a-InGaZnO₄ obtained at a quenching rate of 3 K ps⁻¹, Ga atom (bonded to 4 O; 2.71 Å from the defect) at an O vacancy holding one H (charge +1; as H on metal; the missing O was bonded to 3 Ga; nearest metals Ga at 1.6 Å, Ga at 2.1 Å, Ga at 2.7 Å, Ga at 2.8 Å and In at 3.3 Å) by LAK on r²SCAN geometries (remark: such values missed their lab check; a learned potential made the glass; includes a lasting rearrangement of the glass) => NQCC C_Q for Ga-71 17.3 MHz